Formula, Symmetry, Functional, Partial charge on gold from Bader analysis [e]
AuK2Sb, #63, r2SCAN, -0.71
Ba2AuTl, Cmcm, r2SCAN, -1.05